1. tetragonal Ba₂Au₄AlGe₃ (barium gold aluminum germanide) (P-4m2), neutral Al_Au (site 3 of 3), 30 atoms per supercell, pure elements as reference: PBEsol formation energy 0.70 eV
2. monoclinic Ba₂AlTe₄ (barium aluminum telluride) (P2₁/m), neutral Vac_Ba (9-fold site), 28 atoms per supercell, pure elements as reference: r²SCAN+D3(BJ) (remark: doubtful: it includes the strain energy of another functional's geometry) formation energy 6.01 eV
3. orthorhombic ordered Cd₀.₂₅Zn₀.₇₅Se₀.₅Te₀.₅ (Pmm2), neutral Vac_Zn (next to 4 Se), 32 atoms per supercell, pure elements as reference: SevenNet-0 (machine-learned potential) formation energy 2.08 eV
4. VHfTaC3 (P3m1), neutral Hf vacancy (site 1 of 2), 48-atom cell, from the pure elements: HSE06 (remark: doubtful: it includes the strain energy of another functional's geometry) formation energy 6.29 eV
5. In5S7 (C2/m), neutral S vacancy (site 1 of 4), 36-atom cell, S-rich: PBEsol formation energy 1.88 eV
6. tetragonal Ti₃MoNi₂ intermetallic (P4/mmm), neutral Vac_Ti (next to 4 Mo, 4 Ni and 6 Ti), 24 atoms per supercell, pure elements as reference: HSE06 (remark: doubtful: it includes the strain energy of another functional's geometry) formation energy 3.01 eV
7. EuCl2 (Pnma), neutral Cl vacancy (3-fold site), 24-atom cell, Eu-rich: HSE06 (remark: doubtful: it includes the strain energy of another functional's geometry) formation energy 0.46 eV
8. monoclinic PdSrPO₅ (C2/c), neutral Liᵢ, 32 atoms per supercell, pure elements as reference: PBEsol formation energy -2.77 eV
9. tetragonal La₂Pd₄InGe₃ (lanthanum palladium indium germanide) (P-4m2), neutral Pd_Ge (4-fold site), 30 atoms per supercell, pure elements as reference: OFR2 (remark: doubtful: it includes the strain energy of another functional's geometry) formation energy 0.31 eV
10. rhombohedral BaPb₂I₆ (barium lead iodide) (R-3m), neutral I_Pb, 36 atoms per supercell, pure elements as reference: HSE06+D3(BJ) (remark: doubtful: it includes the strain energy of another functional's geometry) formation energy 2.73 eV
11. hexagonal Pu₂Ir₃Rh₃B₄ (plutonium iridium rhodium boride) (P6/mmm), neutral Vac_B (next to 6 Ir), 24 atoms per supercell, pure elements as reference: MACE-MPA-0 (machine-learned potential) formation energy 0.79 eV
12. Y3Al2 (P4/mbm), neutral H interstitial, 30-atom cell, Al-rich: r²SCAN+SOC formation energy -1.00 eV
13. tetragonal Ru₃IrCu₂Al₆ intermetallic (P4/mmm), neutral Vac_Ru (14-fold site), 48 atoms per supercell, pure elements as reference: r2SCAN formation energy 1.60 eV
14. triclinic Ga₄In₃As₂Sb₅ (P1), neutral Vac_As (next to 3 Ga and 1 In), 28 atoms per supercell, pure elements as reference: r²SCAN+D4+SOC (remark: doubtful: it includes the strain energy of another functional's geometry) formation energy 2.80 eV
15. Ta2NbMoSe8 (Imm2), neutral Ta interstitial, 24-atom cell, from the pure elements: r2SCAN (remark: doubtful: it includes the strain energy of another functional's geometry) formation energy -0.85 eV
16. trigonal SnZrS₂Te₂ (P-3m1), neutral Hᵢ, 24 atoms per supercell, pure elements as reference: LDA (remark: doubtful: it includes the strain energy of another functional's geometry) formation energy 0.25 eV
17. La2YPt2 (P4/mbm), neutral Y vacancy, 30-atom cell, from the pure elements: MACE-MPA-0 (machine-learned potential) formation energy 1.16 eV
18. monoclinic In₅GaSb₆ (indium gallium antimonide) (P2), neutral Vac_In (site 1 of 3), 24 atoms per supercell, pure elements as reference: vdW-DF formation energy 2.17 eV
19. tetragonal Sc₂Ag₃ intermetallic (I4/mmm), neutral Vac_Sc, 25-atom cell, Sc-rich growth conditions: r2SCAN formation energy 2.19 eV
20. orthorhombic AsOF (Pna2₁), neutral Vac_F, 24 atoms per supercell, pure elements as reference: rVV10 (remark: doubtful: it relaxed to a cell whose proportions differ from the given one's by over 8%) formation energy 4.17 eV
21. hexagonal IrCo₆Pt intermetallic (P-6m2), neutral Pt_Co (site 1 of 2), 24 atoms per supercell, pure elements as reference: HSE06 (remark: doubtful: it includes the strain energy of another functional's geometry) formation energy -0.25 eV
22. hexagonal La₅Sb₃Br (P6₃/mcm), neutral Br_Sb, 36 atoms per supercell, pure elements as reference: BEEF-vdW (remark: doubtful: it includes the strain energy of another functional's geometry) formation energy 0.33 eV
23. trigonal Cu₂PtC₆N₈H₆ (P-3m1), neutral Vac_Cu, 69 atoms per supercell, pure elements as reference: SevenNet-0 (machine-learned potential) (remark: doubtful: it includes the strain energy of another functional's geometry) formation energy 1.63 eV
24. RbTlC2O6 (R-3), neutral Tl vacancy, 40-atom cell, from the pure elements: PBEsol formation energy 5.40 eV